DFT results

compound	space group	functional	net magnetic moment [μB per atom]
calcium copper zinc phosphide (Ca2CuZn2P3)	P6_3/mmc	r2SCAN+rVV10	0.00